Calculated properties

Q: What does r2SCAN meta-GGA give for hexagonal Sn<sub>3</sub>Ir<sub>2</sub>RhY<sub>3</sub> [P-62m, #189]?
A: The ⟨q<sub>Bader</sub>⟩(Y) is 1.70 e, the ⟨q<sub>Bader</sub>⟩(Rh) is -1.22 e, the ⟨q<sub>Bader</sub>⟩(Ir) is -1.86 e and the ⟨q<sub>Bader</sub>⟩(Sn) is -0.06 e.

Q: What does r2SCAN+rVV10 give for monoclinic Pu<sub>2</sub>NaRb<sub>3</sub>Se<sub>6</sub> [C2/m, #12]?
A: The ⟨q<sub>Bader</sub>⟩(Rb) is 0.79 e, the ⟨q<sub>Bader</sub>⟩(Na) is 0.86 e, the ⟨q<sub>Bader</sub>⟩(Pu) is 1.85 e and the ⟨q<sub>Bader</sub>⟩(Se) is -1.16 e.